Computed values

With PBEsol ΔSCF on r2SCAN geometries, we obtain for an N atom (bonded to 6 Ta at 2.19 to 2.32 Å; 3.2 Å from the defect's centre; 2.2 Å into the electrode from the electrode's outer plane) at an N vacancy (4.4 Å into the electrode from the electrode's outer plane) in a stack of metal-insulator-metal stack (amorphous SiO2, TaN(001) electrodes, O excess of 4.0 atoms/nm²) (remark: atoms' shifts narrowly missed their lab check; one small model of the interface) a N 1s core-level shift relative to the same atom in the defect-free structure of -0.52 eV, an initial-state contribution to the N 1s core-level shift relative to the same atom without the defect of -0.45 eV and a final-state relaxation contribution to the N 1s BE shift vs. the same atom with no defect of -0.07 eV.

With PBEsol ΔSCF on r2SCAN geometries, we obtain for an indium vacancy paired with a nitrogen dopant on a phosphorus site in InP (indium phosphide) (charge -3, atom: N with 3 In at 2.12 Å, part of the defect) (remark: such values missed their lab check; one k-point can split like atoms by about 0.3 eV) a N 1s binding energy minus that of nitrogen substituting for phosphorus in charge state 0 of -1.69 eV.

With PBEsol ΔSCF on r2SCAN+rVV10 geometries, we obtain for an N atom (in a molecule with no bond to the surface; bonded to C and W; one of 2 alike) of intact adsorbed W(NtBu)2(NMe2)2 on hydroxylated α-cristobalite SiO2(101) (single silanols, 4.9 OH/nm²) (areal coverage of 0.61 per square nanometer) (remark: not checked against measurements) a core-level N 1s binding-energy shift (relative to N bonded to C and W in gaseous W(NtBu)2(NMe2)2) of 0.57 eV.

With HSE06 ΔSCF on r2SCAN geometries, we obtain for a zirconium dopant on an aluminum site paired with an yttrium dopant on an aluminum site in AlN (aluminum nitride) (charge +1, atom: N with 2 Al at 1.87 to 1.88 Å, 1 Zr at 2.03 Å and 1 Y at 2.19 Å, 2.0 Å from the defect) (remark: such values missed their lab check) a N 1s core-level shift relative to the perfect crystal of 0.27 eV.

Calculations on an N atom (bonded to H, C and Si) of intact adsorbed SiH2(NHtBu)2 on p(2×2) asymmetric-dimer reconstruction of clean Si(100) (areal coverage of 0.42 per square nanometer) with r2SCAN ΔSCF on r2SCAN+rVV10 geometries (remark: not checked against measurements; at best metastable, as a reacted form is lower) yield a core-level N 1s binding-energy shift (relative to N bonded to H, C and Si in gaseous SiH2(NHtBu)2) of -0.16 eV, an initial-state part of the N 1s shift (relative to N bonded to H, C and Si in gaseous SiH2(NHtBu)2) of 1.57 eV and a final-state (screening) part of the N 1s shift (relative to N bonded to H, C and Si in gaseous SiH2(NHtBu)2) of -1.73 eV.

With HSE06 ΔSCF on r2SCAN+rVV10 geometries, we obtain for an N atom (in C8H24N4Ta; bonded to 2 C and Ta; one of 3 alike) of the adsorbed product of the step O-H* + Ta(NMe2)5 → O-Ta(NMe2)4* + HNMe2 on amorphous HfO2 bearing 6.7 OH groups per square nanometer (areal coverage of 0.84 per square nanometer) (remark: not checked against measurements; one small patch, and a learned potential made the glass; the product may have lower forms) a N 1s core-level shift referenced to N with 2 C neighbours and one Ta neighbour in Ta(NMe2)5 vapour, averaged over 5 such atoms of -0.13 eV.

Calculations on an N atom (bonded to 1 N at 1.51 Å and 2 Si at 1.72 to 1.82 Å; 2.6 Å from the defect's centre; 3.5 Å into the amorphous Si3N4 from the interface) at interstitial O (charge 0; 2.4 Å into the amorphous Si3N4 from the interface) in a stack of SiO2-on-Si3N4 structure with PBEsol ΔSCF on HSE06 geometries (remark: atoms' shifts narrowly missed their lab check; one small model of the interface; atoms move off their sites) yield a N 1s CLS vs. mean BE inside defect-free a-Si3N4 of 1.24 eV, a N 1s ΔBE (initial-state part, ref. mean BE inside a-Si3N4 without the defect) of 1.27 eV and a core-hole relaxation contribution to the N 1s chemical shift vs. the defect-free a-Si3N4 interior average of -0.03 eV.

With HSE06 ΔSCF, we obtain for an N atom (bonded to 3 Ga at 1.83 to 1.84 Å; 0.0 Å from the defect's centre; 1.0 Å into the GaN from the interface at the N face (000-1) of GaN) at an N dangling bond (backed by three Ga) (charge -1; 1.0 Å into the GaN from the interface at the N face (000-1) of GaN) in a stack of SiO2 on the polar faces of GaN (remark: atoms' shifts narrowly missed their lab check; one small model of the interface) a shift in the nitrogen 1s core-electron binding energy from its mean inside the pristine GaN of -2.11 eV.

With HSE06 ΔSCF, we obtain for an N atom (bonded to 4 Ga at 1.86 to 2.01 Å; 3.2 Å from the defect's centre; 6.1 Å into the GaN from the interface at the N face (000-1) of GaN) at an N vacancy (charge +3; 6.2 Å into the GaN from the interface at the N face (000-1) of GaN) in a stack of pseudomorphic Al0.25Ga0.75N/GaN(0001) (remark: atoms' shifts narrowly missed their lab check; one small model of the interface; the alloy is an ordered stand-in) a shift in the nitrogen 1s core-electron binding energy from its mean inside the pristine GaN of 1.29 eV.

Calculations on an N atom (in C8H24N4Ta; bonded to 2 C and Ta; one of 4 alike) of the adsorbed product of the step Ta(NMe2)5 → Ta(NMe2)4* + NMe2* on uncovered (111) face of copper (areal coverage of 1.14 per square nanometer) with r2SCAN ΔSCF on r2SCAN+rVV10 geometries (remark: not checked against measurements; the product may have lower forms; the hole is probably overscreened in this small cell) yield a core-level N 1s binding-energy shift (relative to N bonded to 2 C and Ta in gaseous Ta(NMe2)5, a mean over 5 such atoms, after adding the adsorbate-free surface's work function) of 0.97 eV and a final-state (screening) part of the N 1s shift (relative to N bonded to 2 C and Ta in gaseous Ta(NMe2)5, a mean over 5 such atoms, after adding the adsorbate-free surface's work function) of -1.87 eV.

With PBEsol ΔSCF on r2SCAN+rVV10 geometries, we obtain for an N atom (bonded to 2 C and Zr; accepting an H bond from O) of intact adsorbed ZrCp(NMe2)3 on amorphous InGaZnO4 with 6.9 OH per nm² (coverage 0.86 per nm²) (remark: not checked against measurements; one small patch, and a learned potential made the glass; the surface is metastable, as it has a lower form; at best metastable, as a reacted form is lower) a ΔE_B N 1s relative to ZrCp(NMe2)3 in the gas phase, N with 2 C and Zr neighbours, averaged over 3 atoms of -0.26 eV.

Calculations on a niobium dopant on a zirconium site paired with a nitrogen dopant on an oxygen site in monoclinic zirconia (charge 0, on the O site with 4 Zr at 2.15 to 2.27 Å, atom: N with 1 Nb at 1.95 Å and 3 Zr at 2.20 to 2.32 Å, part of the defect) with r2SCAN ΔSCF (remark: such values missed their lab check) yield a N 1s binding energy minus that of nitrogen substituting for oxygen in charge state -1 of 0.65 eV, a N 1s BE shift due to initial-state effects, relative to the N-on-O defect at q = -1 of 0.74 eV and a final-state component of the N 1s CLS (vs. N_O with q = -1) of -0.09 eV.

Calculations on a carbon dopant on a nitrogen site paired with a carbon dopant on a nitrogen site in zinc-blende boron nitride (charge 0, atom: N with 4 B at 1.57 to 1.60 Å, 2.6 Å from the defect) with r2SCAN ΔSCF (remark: such values missed their lab check) yield a N 1s core-level shift relative to the perfect crystal of 0.03 eV, an initial-state N 1s binding-energy shift with respect to the pristine crystal of 0.30 eV and a core-hole screening component of the nitrogen 1s XPS chemical shift vs. the defect-free crystal of -0.27 eV.

Calculations on an N atom (in C6H18N3Ti; bonded to 2 C and Ti; one of 2 alike) of the adsorbed product of the step Ti(NMe2)4 → Ti(NMe2)3* + NMe2* on uncovered (111) face of nickel (areal coverage of 1.20 per square nanometer) with PBEsol ΔSCF on r2SCAN+rVV10 geometries (remark: not checked against measurements; the product may have lower forms; the hole is probably overscreened in this small cell) yield a N 1s binding energy shift with respect to N bound to 2 C and one Ti in gas-phase TDMAT (work function of the adsorbate-free surface added) of 0.29 eV.

Calculations on an N atom (bonded to 2 C and Si, and to Pd of the surface) of intact adsorbed SiMe3(NMe2) on uncovered (111) face of palladium (areal coverage of 0.95 per square nanometer) with PBEsol ΔSCF on r2SCAN+rVV10 geometries (remark: not checked against measurements) yield a core-level N 1s binding-energy shift (relative to N bonded to 2 C and Si in gaseous SiMe3(NMe2), after adding the adsorbate-free surface's work function) of 0.35 eV.

Calculations on an N atom (bonded to 1 H at 1.03 Å and 3 Si at 1.86 to 1.96 Å; bonded to the added H; 1.2 Å into the amorphous SiO2 from the interface at the Si face (0001) of 4H-SiC) at interstitial H (charge +1; 1.4 Å into the amorphous SiO2 from the interface at the Si face (0001) of 4H-SiC) in a stack of nitrided SiO2 on the (0001) and (000-1) faces of 4H-SiC with PBEsol ΔSCF on HSE06 geometries (remark: atoms' shifts narrowly missed their lab check; one small model of the interface) yield a N 1s core-level shift relative to the same atom in the defect-free structure of 2.46 eV, an initial-state contribution to the N 1s core-level shift relative to the same atom without the defect of 2.38 eV and a final-state relaxation contribution to the N 1s BE shift vs. the same atom with no defect of 0.08 eV.

With PBEsol ΔSCF on r2SCAN geometries, we obtain for Cd on Ga's site next to interstitial Be in wurtzite GaN (P63mc) (charge +1, atom: N with 1 Be at 1.60 Å, 3 Ga at 1.98 Å and 1 Cd at 2.30 Å, 1.6 Å from the defect) (remark: such values missed their lab check) a N 1s core-level shift relative to the perfect crystal of 0.57 eV.

Calculations on an N atom (bonded to O and Co) of intact adsorbed Co(CO)3(NO) on bare Rh(111) (coverage 1.01 per nm²) with r2SCAN ΔSCF on r2SCAN+rVV10 geometries (remark: not checked against measurements; at best metastable, as a reacted form is lower) yield a N 1s BE shift (adsorbate-free surface WF added, ref. N bound to O and Co in Co(CO)3(NO) gas) of -2.99 eV, an initial-state part of the N 1s shift (relative to N bonded to O and Co in gaseous Co(CO)3(NO), after adding the adsorbate-free surface's work function) of 0.15 eV and a final-state (screening) part of the N 1s shift (relative to N bonded to O and Co in gaseous Co(CO)3(NO), after adding the adsorbate-free surface's work function) of -3.14 eV.

With r2SCAN ΔSCF on r2SCAN+rVV10 geometries, we obtain for an N atom (bonded to 2 C and Hf; one of 2 alike) of intact adsorbed Hf(NEtMe)4 on uncovered (111) face of aluminum (areal coverage of 0.69 per square nanometer) (remark: not checked against measurements; the hole is probably overscreened in this small cell) a core-level N 1s binding-energy shift (relative to N bonded to 2 C and Hf in gaseous Hf(NEtMe)4, after adding the adsorbate-free surface's work function) of -0.09 eV and a final-state (screening) part of the N 1s shift (relative to N bonded to 2 C and Hf in gaseous Hf(NEtMe)4, after adding the adsorbate-free surface's work function) of -1.63 eV.

Calculations on an N atom (bonded to 1 H at 1.01 Å, 1 Al at 1.91 Å and 2 Ga at 1.97 Å; bonded to the added H; 6.1 Å into the Al0.25Ga0.75N from the interface at the N face (000-1) of Al0.25Ga0.75N) at interstitial H (charge +1; 5.1 Å into the Al0.25Ga0.75N from the interface at the N face (000-1) of Al0.25Ga0.75N) in a stack of SiO2 on polar Al0.25Ga0.75N surfaces with r2SCAN ΔSCF on HSE06 geometries (remark: atoms' shifts narrowly missed their lab check; one small model of the interface) yield a N 1s core-level shift relative to the same atom in the defect-free structure of 1.24 eV.

Calculations on an N atom (bonded to 2 C and Si, and to In of the surface) of intact adsorbed SiMe3(NMe2) on clean (110) surface of In0.5Ga0.5As (areal coverage of 0.69 per square nanometer) with HSE06 ΔSCF on r2SCAN+rVV10 geometries (remark: not checked against measurements; the alloy is an ordered stand-in) yield a N 1s CLS (reference: N bonded to 2 C and 1 Si in gaseous TMSDMA) of 0.39 eV.

With PBEsol ΔSCF on r2SCAN geometries, we obtain for a titanium dopant on a silicon site paired with a phosphorus dopant on a silicon site in beta-silicon nitride (charge +1, atom: N with 1 P at 1.62 Å, 1 Si at 1.75 Å and 1 Ti at 1.94 Å, 1.6 Å from the defect) (remark: such values missed their lab check) a N 1s core-level shift relative to the same site in the perfect crystal of 0.64 eV and a ΔE_B(N 1s) relative to the perfect-crystal N site average of 0.73 eV.

Calculations on an N atom (bonded to 2 C and Hf, and to In of the surface; one of 2 alike) of intact adsorbed Hf(NEtMe)4 on bixbyite In2O3 exposing an adsorbate-free (111) plane (areal coverage of 0.56 per square nanometer) with r2SCAN ΔSCF on r2SCAN+rVV10 geometries (remark: not checked against measurements) yield a binding-energy offset of the N 1s photoemission line from that of N bonded to one Hf and 2 C in Hf(NMeEt)4 gas of 0.71 eV, an initial-state contribution to the N 1s core-level shift relative to N bonded to 2 C and Hf in gas-phase Hf(NEtMe)4 of 1.87 eV and a N 1s BE shift due to core-hole screening, relative to N coordinated by 2 C and Hf in gas-phase TEMAH of -1.16 eV.

Calculations on an N atom (bonded to 3 Si at 1.72 to 1.94 Å; 2.5 Å from the defect's centre; 0.8 Å into the amorphous Si3N4 from the interface) at interstitial H (charge -1; 1.0 Å into the Si from the interface) in a stack of Si3N4 on Si(001) with HSE06 ΔSCF (remark: atoms' shifts narrowly missed their lab check; one small model of the interface) yield a N 1s core-level shift relative to the same atom in the defect-free structure of 0.83 eV.

Calculations on an N atom (bonded to 2 C and W, and to Ir of the surface; one of 2 alike) of intact adsorbed W(NtBu)2(NMe2)2 on uncovered (111) face of iridium (areal coverage of 0.63 per square nanometer) with RPBE ΔSCF on r2SCAN+rVV10 geometries (remark: not checked against measurements) yield a core-level N 1s binding-energy shift (relative to N bonded to 2 C and W in gaseous W(NtBu)2(NMe2)2, after adding the adsorbate-free surface's work function) of 0.47 eV.

Calculations on an N atom (bonded to 2 C and Zr; accepting an H bond from O) of intact adsorbed ZrCp(NMe2)3 on amorphous Al2O3 with 7.2 OH per nm² (coverage 0.45 per nm²) with HSE06 ΔSCF on r2SCAN+rVV10 geometries (remark: not checked against measurements; one small patch, and a learned potential made the glass; the surface is metastable, as it has a lower form; at best metastable, as a reacted form is lower; a bond of the surface opens) yield a ΔE_B N 1s relative to ZrCp(NMe2)3 in the gas phase, N with 2 C and Zr neighbours, averaged over 3 atoms of 0.27 eV.

With PBEsol ΔSCF on r2SCAN+rVV10 geometries, we obtain for an N atom (in C9H24N3Zr; bonded to 2 C and Zr) of the adsorbed product of the step Zr(NEtMe)4 → Zr(NEtMe)3* + NEtMe* on clean (100) surface of TiN (areal coverage of 0.86 per square nanometer) (remark: not checked against measurements; the product may have lower forms; the hole is probably overscreened in this small cell) a core-level N 1s binding-energy shift (relative to N bonded to 2 C and Zr in gaseous Zr(NEtMe)4, after adding the adsorbate-free surface's work function) of -1.05 eV.

Calculations on a nitrogen dopant on an oxygen site paired with a hafnium dopant on an aluminum site in rhombohedral perovskite lanthanum aluminate (charge 0, atom: N with 1 Al at 1.86 Å, 1 Hf at 1.98 Å and 4 La at 2.51 to 2.91 Å, part of the defect) with r2SCAN ΔSCF (remark: such values missed their lab check) yield a N 1s binding energy minus that of nitrogen substituting for oxygen in charge state -1 of 0.44 eV, a N 1s BE shift due to initial-state effects, relative to the N-on-O defect at q = -1 of 0.49 eV and a final-state component of the N 1s CLS (vs. N_O with q = -1) of -0.05 eV.